Simulation summary

1. TaAg2Ga3 [P4mm], keeping the TaAg2Al3 lattice: r2SCAN (remark: doubtful) density of states within about 0.2 eV of the Fermi level 0.414 states/eV per atom